Simulation summary

- the reaction cyclo[C(CH3)N(CH3)SiN(CH3)]* → SiN(C(CH3)(NCH3))(CH3)* on Ru(10-11): r2SCAN+rVV10//rev-vdW-DF2 (remark: the same calculation in rev-vdW-DF2 missed its lab check) activation barrier from the adsorbed reactant 0.18 eV
- bond scission of adsorbed MoO2I that gives MoOI* and O* on molybdenum (321): optB88-vdW//rev-vdW-DF2 (remark: the same calculation in rev-vdW-DF2 missed its lab check) activation barrier from the adsorbed reactant 0.16 eV
- bond scission of adsorbed CH3CH2CH2 that gives CH3CH2CH* and H* on rhodium (111): rev-vdW-DF2 (remark: this method missed its lab check) activation barrier from the adsorbed reactant 0.23 eV
- CHC* dissociation into CH* and C* on Ir(111): RPBE//rev-vdW-DF2 activation barrier from the adsorbed reactant 0.76 eV